Relaxed structures from a DFT study of C on N's site next to interstitial H in AlN (P63mc)

They can include metastable forms, forms that only their symmetry keeps from distorting, and reference structures, such as a clean host or a free molecule. Many lattices were held, and may come from another functional. Learned potentials proposed many of the starting structures, and made any amorphous part.

A supercell with the defect (36 Al, 1 C, 1 H and 35 N atoms, charge +1, net moment 1 μB), relaxed in r2SCAN:
73
Lattice="-7.7678 -2.6908 -4.9789 7.7678 2.6908 -4.9789 4.6607 -8.0725 4.9789" pbc="T T T"
N -1.554 -0.898 -8.058
N 1.55 -0.896 -8.06
Al -0.002 -1.78 -7.466
N 1.554 -4.487 -5.566
N 4.655 -4.489 -5.569
N -0.006 -1.794 -5.568
N 3.098 -1.8 -5.569
N -3.133 -1.732 -5.575
N 4.67 0.889 -5.569
C -1.615 -4.52 -5.523
Al 1.568 -6.286 -4.977
Al 4.658 -6.283 -4.978
Al 0.041 -3.564 -4.958
Al 3.11 -3.59 -4.974
Al -1.557 -0.884 -4.978
Al 1.549 -0.895 -4.979
Al 4.645 -0.894 -5.005
Al 6.215 1.796 -4.977
Al -3.226 -3.448 -4.929
N -4.658 -6.278 -3.077
N -1.548 -6.291 -3.059
N 1.557 -6.279 -3.081
N 4.662 -6.282 -3.08
N 7.764 -6.278 -3.081
N -3.117 -3.577 -3.059
N -0.002 -3.59 -3.071
N 3.112 -3.585 -3.073
N 6.217 -3.6 -3.087
N -1.557 -0.894 -3.082
N 1.549 -0.896 -3.082
N 4.65 -0.889 -3.088
N 7.792 -0.883 -3.096
Al 6.231 -1.784 -2.729
Al -3.12 -7.187 -2.483
Al 0.022 -7.184 -2.477
Al 3.109 -7.176 -2.491
Al 6.214 -7.176 -2.489
Al -4.678 -4.492 -2.484
Al -1.555 -4.486 -2.49
Al 1.561 -4.491 -2.49
Al 4.656 -4.5 -2.492
Al 7.782 -4.493 -2.491
Al -3.106 -1.771 -2.478
Al -0.006 -1.784 -2.493
Al 3.09 -1.792 -2.492
Al 9.332 -1.8 -2.485
Al 4.658 0.913 -2.491
H 5.24 -2.361 -0.851
N -1.556 -9.861 -0.59
N 0.002 -7.16 -0.589
N 3.105 -7.174 -0.593
N 6.215 -7.181 -0.59
N -1.554 -4.485 -0.571
N 1.565 -4.482 -0.594
N 4.669 -4.5 -0.585
N 7.812 -4.537 -0.596
N 10.88 -4.488 -0.591
N -0.005 -1.788 -0.598
N 3.094 -1.78 -0.585
Al -0.024 -8.938 0.003
Al -1.558 -6.293 -0.026
Al 1.559 -6.274 0.002
Al 4.654 -6.299 0.001
Al 7.781 -6.315 0.003
Al 0.02 -3.575 -0.035
Al 3.109 -3.588 0.009
Al 1.532 -0.888 0
Al 6.278 -3.76 0.05
N 1.554 -6.276 1.901
N 4.66 -6.28 1.898
N 7.765 -6.28 1.898
Al 3.109 -7.175 2.491
Al 6.211 -7.175 2.49

A supercell with the defect (36 Al, 1 C, 1 H and 35 N atoms, charge +1, net moment 1 μB), relaxed in HSE06:
73
Lattice="-7.7678 -2.6908 -4.9789 7.7678 2.6908 -4.9789 4.6607 -8.0725 4.9789" pbc="T T T"
N -1.554 -0.899 -8.058
N 1.55 -0.896 -8.059
Al -0.002 -1.781 -7.466
N 1.553 -4.488 -5.565
N 4.654 -4.489 -5.569
N -0.007 -1.795 -5.568
N 3.097 -1.8 -5.568
N -3.133 -1.73 -5.576
N 4.671 0.889 -5.568
C -1.619 -4.521 -5.518
Al 1.568 -6.286 -4.977
Al 4.658 -6.283 -4.979
Al 0.044 -3.563 -4.955
Al 3.11 -3.59 -4.975
Al -1.557 -0.884 -4.978
Al 1.549 -0.895 -4.979
Al 4.642 -0.894 -5.007
Al 6.215 1.796 -4.978
Al -3.231 -3.443 -4.927
N -4.658 -6.278 -3.076
N -1.547 -6.291 -3.059
N 1.557 -6.279 -3.08
N 4.662 -6.282 -3.08
N 7.765 -6.279 -3.081
N -3.116 -3.577 -3.058
N -0.002 -3.59 -3.069
N 3.112 -3.585 -3.073
N 6.217 -3.6 -3.088
N -1.557 -0.894 -3.082
N 1.55 -0.896 -3.082
N 4.65 -0.889 -3.087
N 7.791 -0.884 -3.096
Al 6.23 -1.785 -2.75
Al -3.119 -7.187 -2.484
Al 0.022 -7.184 -2.477
Al 3.11 -7.176 -2.491
Al 6.214 -7.176 -2.489
Al -4.678 -4.491 -2.484
Al -1.555 -4.486 -2.489
Al 1.562 -4.491 -2.49
Al 4.656 -4.5 -2.492
Al 7.782 -4.493 -2.492
Al -3.106 -1.772 -2.477
Al -0.006 -1.784 -2.493
Al 3.09 -1.792 -2.492
Al 9.332 -1.8 -2.485
Al 4.658 0.913 -2.492
H 5.232 -2.364 -0.842
N -1.556 -9.861 -0.59
N 0.002 -7.159 -0.589
N 3.105 -7.174 -0.593
N 6.215 -7.18 -0.59
N -1.553 -4.485 -0.567
N 1.566 -4.482 -0.594
N 4.669 -4.5 -0.585
N 7.813 -4.538 -0.596
N 10.88 -4.488 -0.591
N -0.005 -1.787 -0.598
N 3.095 -1.78 -0.584
Al -0.025 -8.936 0.002
Al -1.558 -6.296 -0.028
Al 1.56 -6.274 0.002
Al 4.654 -6.299 0
Al 7.782 -6.316 0.003
Al 0.023 -3.574 -0.037
Al 3.109 -3.588 0.009
Al 1.531 -0.888 0
Al 6.28 -3.767 0.052
N 1.555 -6.276 1.901
N 4.66 -6.28 1.897
N 7.765 -6.28 1.898
Al 3.109 -7.175 2.49
Al 6.211 -7.174 2.49

A supercell with the defect (36 Al, 1 C, 1 H and 35 N atoms, charge +1, net moment 1 μB), relaxed in PBEsol:
73
Lattice="-7.7678 -2.6908 -4.9789 7.7678 2.6908 -4.9789 4.6607 -8.0725 4.9789" pbc="T T T"
N -1.554 -0.898 -8.057
N 1.551 -0.895 -8.059
Al -0.001 -1.78 -7.466
N 1.551 -4.488 -5.566
N 4.653 -4.489 -5.567
N -0.008 -1.796 -5.568
N 3.097 -1.801 -5.567
N -3.132 -1.729 -5.574
N 4.671 0.89 -5.567
C -1.625 -4.525 -5.541
Al 1.568 -6.286 -4.978
Al 4.658 -6.283 -4.978
Al 0.026 -3.573 -4.966
Al 3.107 -3.591 -4.973
Al -1.556 -0.884 -4.978
Al 1.547 -0.898 -4.979
Al 4.647 -0.896 -5.004
Al 6.216 1.796 -4.977
Al -3.216 -3.452 -4.928
N -4.657 -6.278 -3.077
N -1.547 -6.292 -3.053
N 1.558 -6.279 -3.08
N 4.663 -6.281 -3.079
N 7.765 -6.278 -3.079
N -3.118 -3.576 -3.053
N -0.004 -3.591 -3.073
N 3.112 -3.585 -3.072
N 6.218 -3.6 -3.086
N -1.556 -0.894 -3.081
N 1.549 -0.896 -3.081
N 4.65 -0.888 -3.087
N 7.796 -0.88 -3.095
Al 6.235 -1.781 -2.699
Al -3.12 -7.188 -2.483
Al 0.023 -7.185 -2.476
Al 3.11 -7.176 -2.492
Al 6.215 -7.176 -2.489
Al -4.678 -4.493 -2.483
Al -1.556 -4.486 -2.491
Al 1.56 -4.49 -2.492
Al 4.657 -4.499 -2.492
Al 7.781 -4.492 -2.49
Al -3.106 -1.77 -2.477
Al -0.006 -1.786 -2.495
Al 3.091 -1.792 -2.492
Al 9.333 -1.8 -2.485
Al 4.659 0.912 -2.49
H 5.219 -2.373 -0.893
N -1.555 -9.861 -0.589
N 0.003 -7.159 -0.587
N 3.106 -7.173 -0.593
N 6.215 -7.182 -0.589
N -1.553 -4.484 -0.573
N 1.566 -4.482 -0.594
N 4.67 -4.497 -0.585
N 7.814 -4.537 -0.594
N 10.881 -4.488 -0.59
N -0.004 -1.787 -0.598
N 3.097 -1.781 -0.585
Al -0.024 -8.938 0.004
Al -1.558 -6.29 -0.025
Al 1.56 -6.272 0.003
Al 4.656 -6.296 0
Al 7.781 -6.315 0.004
Al 0.019 -3.577 -0.036
Al 3.11 -3.587 0.008
Al 1.535 -0.888 -0.001
Al 6.28 -3.75 0.051
N 1.556 -6.276 1.902
N 4.661 -6.28 1.898
N 7.765 -6.281 1.9
Al 3.109 -7.175 2.491
Al 6.211 -7.175 2.49

A supercell with the defect (36 Al, 1 C, 1 H and 35 N atoms, charge +1, net moment 1 μB), relaxed in RPBE:
73
Lattice="-7.7678 -2.6908 -4.9789 7.7678 2.6908 -4.9789 4.6607 -8.0725 4.9789" pbc="T T T"
N -1.554 -0.898 -8.057
N 1.551 -0.895 -8.059
Al -0.002 -1.779 -7.465
N 1.551 -4.488 -5.566
N 4.653 -4.488 -5.567
N -0.009 -1.797 -5.568
N 3.097 -1.801 -5.567
N -3.131 -1.73 -5.574
N 4.671 0.889 -5.567
C -1.623 -4.523 -5.54
Al 1.568 -6.286 -4.977
Al 4.658 -6.283 -4.978
Al 0.027 -3.573 -4.966
Al 3.107 -3.591 -4.973
Al -1.556 -0.884 -4.978
Al 1.547 -0.898 -4.979
Al 4.646 -0.896 -5.004
Al 6.215 1.796 -4.977
Al -3.217 -3.452 -4.929
N -4.657 -6.278 -3.077
N -1.548 -6.291 -3.054
N 1.557 -6.279 -3.08
N 4.663 -6.281 -3.079
N 7.765 -6.279 -3.079
N -3.117 -3.577 -3.054
N -0.005 -3.591 -3.073
N 3.112 -3.585 -3.072
N 6.218 -3.6 -3.085
N -1.556 -0.894 -3.081
N 1.549 -0.896 -3.081
N 4.65 -0.889 -3.085
N 7.796 -0.881 -3.094
Al 6.235 -1.782 -2.704
Al -3.12 -7.187 -2.483
Al 0.023 -7.185 -2.477
Al 3.11 -7.176 -2.492
Al 6.214 -7.176 -2.489
Al -4.678 -4.492 -2.484
Al -1.556 -4.486 -2.491
Al 1.56 -4.49 -2.492
Al 4.657 -4.499 -2.492
Al 7.782 -4.492 -2.491
Al -3.106 -1.77 -2.477
Al -0.006 -1.786 -2.495
Al 3.091 -1.792 -2.491
Al 9.334 -1.8 -2.485
Al 4.659 0.912 -2.491
H 5.23 -2.366 -0.889
N -1.556 -9.861 -0.589
N 0.002 -7.159 -0.587
N 3.106 -7.173 -0.593
N 6.215 -7.182 -0.589
N -1.553 -4.484 -0.573
N 1.566 -4.482 -0.594
N 4.669 -4.498 -0.584
N 7.814 -4.536 -0.595
N 10.881 -4.488 -0.59
N -0.005 -1.788 -0.598
N 3.096 -1.781 -0.584
Al -0.024 -8.938 0.003
Al -1.559 -6.29 -0.024
Al 1.56 -6.272 0.002
Al 4.656 -6.297 0
Al 7.78 -6.315 0.004
Al 6.279 -3.75 0.05
Al 0.019 -3.577 -0.035
Al 3.111 -3.587 0.008
Al 1.534 -0.888 0
N 1.556 -6.276 1.902
N 4.661 -6.28 1.898
N 7.764 -6.281 1.9
Al 3.109 -7.175 2.49
Al 6.211 -7.175 2.49
